Simulation summary

HISS run on Ba₂Zn₃Ga (Pmm2, orthorhombic) finished: calculated electronic band gap = 0.0 eV
HISS run on Zr₂Tl (I4/mmm, tetragonal) finished: calculated electronic band gap = 0.0 eV